Computed values

1. CdPdAu6 (I4/mmm): DFT (r2SCAN) softest optical mode frequency at q = 0 (negative if unstable) 50.95 cm^-1
2. VLi3Se2Te2 (Cmm2, orthorhombic): DFT (PBEsol) softest optical mode frequency at q = 0 (negative if unstable) 23.00 cm^-1